With r2SCAN meta-GGA, we obtain for Cs3RbRhO4 in Cm (+3.6% shear strain between [010] and [100]) a calculated band gap of 1.00 eV.

Calculations on tetragonal Cu5Al4 in I4/mmm (-2% strain applied along the [100] axis) with DFT (PBEsol) yield a calculated band gap of 0.00 eV.